{"formula": "bixbyite In2O3", "sg": "Ia-3", "case": "O-site Te (Te_O), global-minimum configuration found for each charge state", "xc": "DD-r2SCAN", "remark": "not checked against measurements", "lowest principal value of the force dipole tensor at defect charge q = 0 (positive when it dilates the crystal) [eV]": 23.9, "middle principal value of the elastic dipole tensor Pij at q = 0 (positive = expands the crystal) [eV]": 27.4, "P1 in the 0 charge state (elastic dipole principal values ordered P1 ≥ P2 ≥ P3, positive for dilatation of the crystal) [eV]": 38.5}
{"formula": "CuAu-type In0.5Ga0.5As", "case": "S-H pair (S_As–H_i), ordered alloy, ground-state structure in each charge state", "xc": "DD-r2SCAN", "remark": "not checked against measurements", "lowest principal value of the force dipole tensor at defect charge q = 0 (positive when it dilates the crystal) [eV]": 0.1, "middle principal value of the elastic dipole tensor Pij at q = 0 (positive = expands the crystal) [eV]": 0.2, "P1 in the 0 charge state (elastic dipole principal values ordered P1 ≥ P2 ≥ P3, positive for dilatation of the crystal) [eV]": 5.5}
{"formula": "c-Si", "case": "Au-Se pair (Au_Si–Se_Si), global-minimum configuration found for each charge state", "xc": "DFT-r2SCAN", "remark": "the spin is unsure", "lowest principal value of the force dipole tensor at defect charge q = +1, Fermi level at the top of the valence band (positive when it dilates the crystal) [eV]": 3.1, "intermediate principal value of the elastic dipole tensor (positive = expansive) for charge state +1, Fermi level at the VBM [eV]": 3.1, "largest principal value of the elastic dipole tensor in charge state +1 with the Fermi level at the VBM (positive for lattice expansion) [eV]": 10.3}
{"formula": "ordered Hf0.5Zr0.5O2", "sg": "Pc", "case": "La-vacancy pair (La_Hf–Va_O), ordered alloy, ground-state structure in each charge state", "xc": "DD-r2SCAN", "remark": "not checked against measurements", "lowest principal value of the force dipole tensor at defect charge q = +1, Fermi level at the top of the valence band (positive when it dilates the crystal) [eV]": 8.2, "intermediate principal value of the elastic dipole tensor (positive = expansive) for charge state +1, Fermi level at the VBM [eV]": 13.2, "largest principal value of the elastic dipole tensor in charge state +1 with the Fermi level at the VBM (positive for lattice expansion) [eV]": 14.9}